DFT results

DFT (PBEsol) gives ScAlO$_{3}$ (space group R3, no. 146) (R3-ordered, unlike-pair fraction 50%) (remark: doubtful) a directionally averaged hole effective mass (harmonic mean) of 1.401 m_e.

PBE+D3(BJ) gives Rb$_{2}$Mg$_{2}$SbBi (space group P4mm, no. 99) a volume of 34 A^3/atom.

HSE06 hybrid DFT predicts that ordered Cs$_{0.5}$Rb$_{0.5}$Br$_{4}$ (space group Pc, no. 7) has a calculated energy gap of 3.2 eV.

DFT (PBE) gives BaCoFeAs$_{2}$ (space group I$\bar{4}$m2, no. 119) ((001) in-plane biaxial strain of +2%) a volume of 20 A^3/atom.